Crystal	Theory	Interface energy per unit area [J m-2]
YPb2 contact to β-Ga2O3(001)	DFT (r2SCAN)	-2.61